First-principles data

compound  case  theory  remark  ground-state IAO charge of In [e]
bixbyite In₂O₃(001) capped with amorphous Al₂O₃  In atom (bonded to 4 O at 2.15 to 2.27 Å and 1 In at 2.82 Å; 2.2 Å from the defect's centre; 1.3 Å into the bixbyite In2O3 from the interface) at an O vacancy (charge 0; 0.1 Å into the amorphous Al2O3 from the interface) in a stack  DFT-HSE06  one small model of the interface; includes a wider rearrangement of the stack  0.95